{"formula": "PbYb", "sg": "P4/mmm", "case": "(101) surface plane, 8.3 Å slab", "xc": "r2SCAN+D3(BJ)", "remark": "doubtful: it includes the strain energy of another functional's geometry", "surface energy [J/m²]": 0.8}
{"formula": "RuRh", "sg": "P-3m1", "case": "(0001) surface, 17.1 Å film", "xc": "r2SCAN meta-GGA", "surface energy [J/m²]": 2.0}
{"formula": "Al4CuNiRu2", "sg": "I4mm", "case": "(100) surface plane, 10.0 Å slab", "xc": "r2SCAN meta-GGA", "surface energy [J/m²]": 2.1}
{"formula": "AsCa2H", "sg": "P4/nmm", "case": "(100) surface plane, 8.7 Å slab", "xc": "PBEsol+D4+SOC", "surface energy [J/m²]": 0.7}
{"formula": "TaNb2Ge2", "sg": "P4/mbm", "case": "(101) surface, 9.4 Å film", "xc": "r2SCAN+SOC", "remark": "doubtful: it includes the strain energy of another functional's geometry", "surface energy [J/m²]": 2.2}
{"formula": "CrMn2C", "sg": "Cmcm", "case": "(110) surface, 5.1 Å film", "xc": "DFT (PBEsol)", "remark": "doubtful", "surface energy [J/m²]": 4.0}
{"formula": "MgPt8", "sg": "I4/mmm", "case": "(110) surface plane, 17.6 Å slab", "xc": "DFT (PBEsol)", "surface energy [J/m²]": 2.2}
{"formula": "Ag3Cu", "sg": "P4/nmm", "case": "(100) surface plane, 8.5 Å slab", "xc": "r2SCAN meta-GGA", "surface energy [J/m²]": 1.2}
{"formula": "thallium chloride (TlCl)", "sg": "Fm-3m", "case": "(001) surface plane, 12.7 Å slab", "xc": "sX-LDA", "remark": "doubtful: it includes the strain energy of another functional's geometry", "surface energy [J/m²]": 0.1}
{"formula": "MnPd4", "sg": "I4/m", "case": "(001) surface plane, 7.8 Å slab", "xc": "r2SCAN meta-GGA", "remark": "not the ground state", "surface energy [J/m²]": 1.7}
{"formula": "Pd2ScY", "sg": "P4/mmm", "case": "(110) surface plane, 4.7 Å slab", "xc": "PET-MAD-S 1.6 (machine-learned potential)", "surface energy [J/m²]": 1.1}
{"formula": "La5In3", "sg": "I4/mcm", "case": "(101) surface, 8.3 Å film", "xc": "HSE06 hybrid DFT", "remark": "doubtful: it includes the strain energy of another functional's geometry", "surface energy [J/m²]": 0.8}
{"formula": "MoTaW", "sg": "I4mm", "case": "(110) surface plane, 13.5 Å slab", "xc": "WC", "remark": "doubtful: it includes the strain energy of another functional's geometry", "surface energy [J/m²]": 3.2}
{"formula": "RuV11", "sg": "Immm", "case": "(001) surface plane, 6.2 Å slab", "xc": "r2SCAN+SOC", "remark": "doubtful: it includes the strain energy of another functional's geometry", "surface energy [J/m²]": 2.9}
{"formula": "ZnP2", "sg": "Pna21", "case": "(100) surface, 4.6 Å film", "xc": "PBEsol+D3(BJ)", "surface energy [J/m²]": 0.9}
{"formula": "MoNbW3", "sg": "Fmm2", "case": "(010) surface plane, 6.7 Å slab", "xc": "MACE-MPA-0 (machine-learned potential)", "surface energy [J/m²]": 3.0}